HfWRe (110) surface (Imma, no. 74) / r²SCAN / surface energy σ: 3.33 J/m2
Hf4Al3 (11-21) surface (P6/mmm, no. 191) / r²SCAN / surface energy σ: 2.09 J/m2